First-principles data

When the (211) surface plane of Os4Mn3Si in Im-3m, #229 is calculated with r²SCAN, the surface formation energy is 3.03 J m⁻².
When the (001) surface plane of Nb2CdCaO7 in Ima2, #46 is calculated with GGA-PBEsol (remark: may be polar), the surface formation energy is 1.18 J m⁻².
We ran r2SCAN+D4 on the (001) surface plane of Nb4Ti2N3Cl4F2 in C2/m, #12 and found that its surface formation energy is 0.09 J m⁻².
We ran r²SCAN on the (211) surface of Ba3Bi4O12 in Im-3m and found that its surface formation energy is 0.84 J m⁻².
When the (11-2) surface plane of GeSe in Cc, #9 is calculated with r2SCAN+rVV10, the surface formation energy is 0.42 J m⁻².
We ran r²SCAN on the (010) surface of B33 HfPt in Cmcm and found that its surface formation energy is 1.85 J m⁻².
We ran r²SCAN on the (11-21) surface plane of TaTi2O2N in P3_121, #152 and found that its surface formation energy is 2.29 J m⁻².
When the (001) surface plane of Ta24Li5Se49 in Cm, #8 is calculated with r2SCAN+rVV10, the surface formation energy is 0.13 J m⁻².
When the (112) surface of Ti2CoPd5 in Pmmm is calculated with r²SCAN, the surface formation energy is 1.80 J m⁻².
When the (211) surface plane of SnTiBa2O6 in Fm-3m, #225 is calculated with r²SCAN, the surface formation energy is 1.19 J m⁻².
When the (010) surface plane of AlCoSr2O5 in Ima2, #46 is calculated with r²SCAN (remark: perhaps lowered by a distortion), the surface formation energy is 1.08 J m⁻².
When the (001) surface of FeTa35N18 in Cm is calculated with r²SCAN, the surface formation energy is 2.86 J m⁻².
When the (310) surface plane of MoTi in Pm-3m, #221 is calculated with r²SCAN, the surface formation energy is 2.21 J m⁻².
When the (0001) surface of SbSeCl in P321 is calculated with r2SCAN+D4, the surface formation energy is 0.07 J m⁻².
We ran r²SCAN on the (132) surface plane of ZrEuSi2O7 in C2, #5 (remark: may be polar) and found that its surface formation energy is 1.27 J m⁻².
When the (102) surface plane of Ga5CoSc in P4/mmm, #123 (spin-unpolarized) is calculated with r²SCAN, the surface formation energy is 1.28 J m⁻².